DFT results

- otherwise H-passivated Ge(001)-2×1 surface, reaction SnH2* → Sn* + H2(g) (elimination from an adsorbed fragment; the group's H leaves with one of its own H atoms) bridging neighbouring atoms of two dimers in one row (Ge and Ge), surface supercell of 2.56 nm²: r2SCAN+rVV10 (remark: not checked against measurements; includes a rearrangement after desorption) desorption energy of the gaseous product -0.36 eV
- α-cristobalite SiO2(101) with 4.9 Si-CH3 per nm², etch step (*O)3Si(CH3) + HF(g) + H2O(g) → (*O)2SiF(CH3) + *OH + H2O(g) (HF breaking the Si-O back bond, with H2O as the proton's relay), in-plane cell area of 1.63 nm²: rev-vdW-DF2//r2SCAN+rVV10 (remark: not checked against measurements; a better way to the gas may need less) desorption energy of the gaseous product 0.14 eV
- amorphous Si2N2O with NH2, OH and NH surface densities of 1.7, 3.4 and 3.4 nm⁻², respectively, etch step (*NH)(*O)Si(OH)2 + H2O(g) + H2O(g) → (*NH)Si(OH)3 + *OH + H2O(g) (H2O breaking the Si-O back bond, with a second H2O as the proton's relay; once the site has reacted with 1 H2O), Si site with initial Si-O bond lengths of 1.62, 1.63 and 1.66 Å and Si-N of 1.71 Å, cleavage of the 1.66 Å bond, 1.18 nm² surface cell: r2SCAN+rVV10 (remark: not checked against measurements; a better way to the gas may need less; its edge-sharing tetrahedra may be unusually reactive; one patch of a glass that a learned potential made; one site of one small amorphous model; the surface is metastable, as it has a lower form) desorption energy of the gaseous product 0.69 eV
- otherwise clean GaN(10-10) surface, reaction Al(CH3)2* + H* → AlCH3* + CH4(g) (elimination from an adsorbed fragment; the group's CH3 leaves with the other site's H) at two bonded surface atoms (Ga-H and N-Al(CH3)2), surface supercell of 1.32 nm²: rev-vdW-DF2//r2SCAN+rVV10 (remark: not checked against measurements; the surface rearranged as it relaxed) desorption energy of the gaseous product 0.21 eV
- adsorbate-free InAs(110), etch step *AsH2 + *AsH → *As + AsH3(g) (AsH3 forming from AsH2 and a neighbouring AsH; once the site has reacted with 3 HBr), cell area 1.57 nm²: HSE06-D3(BJ)//r2SCAN+rVV10 (remark: not checked against measurements; a better way to the gas may need less; includes a rearrangement after desorption) desorption energy of the gaseous product 0.06 eV
- bare cubic zinc-blende ZnS(110), etch step *Zn + *SH + HCl(g) → *Zn-Cl + H2S(g) (HCl turning SH into H2S; once the site has reacted with 1 HCl), cell area 1.22 nm²: rev-vdW-DF2//r2SCAN+rVV10 (remark: not checked against measurements; a better way to the gas may need less; the product is barely a minimum) desorption energy of the gaseous product 0.14 eV
- bare (0001) surface of β-Si3N4, etch step *Si + *NH2 + HBr(g) → *Si-Br + NH3(g) (HBr turning NH2 into NH3; once the site has reacted with 2 HBr), in-plane cell area of 1.50 nm²: r2SCAN+rVV10 (remark: not checked against measurements; a ligand bridges two atoms, which the equation doesn't show; includes a rearrangement after desorption; the surface is metastable, as it has a lower form) desorption energy of the gaseous product 2.08 eV
- H-saturated Si(100)-(2×1) dimer surface, one H per dimer atom, reaction Si-H* + Co(iPr-amd)2 → Si-Co(iPr-amd)* + HiPr-amd (ligand exchange on a hydrogen-ended surface; iPr-amd = N,N'-diisopropylacetamidinato), surface supercell of 1.18 nm²: HSE06-D3(BJ)//r2SCAN+rVV10 (remark: not checked against measurements) desorption energy of the gaseous product 1.62 eV